Simulation summary

TiBiGeO6 (P-31c, trigonal)
functional: r2SCAN meta-GGA
width of the hyperbolic region: 0.09 eV
mean imaginary dielectric constant ε₂ due to interband transitions at wavelengths of 800 to 2500 nm: 1.0

rhodium titanium selenide RhTi2Se4 (C2/m, monoclinic)
functional: r2SCAN meta-GGA
width of the hyperbolic region: 0.00 eV
mean imaginary dielectric constant ε₂ due to interband transitions at wavelengths of 800 to 2500 nm: 30

PrPdAl (P-62m)
functional: r2SCAN meta-GGA
width of the hyperbolic region: 0.00 eV
mean imaginary dielectric constant ε₂ due to interband transitions at wavelengths of 800 to 2500 nm: 41

Sr2CaMg9 intermetallic (R-3m, rhombohedral)
functional: r2SCAN meta-GGA
width of the hyperbolic region: 0.00 eV
mean imaginary dielectric constant ε₂ due to interband transitions at wavelengths of 800 to 2500 nm: 38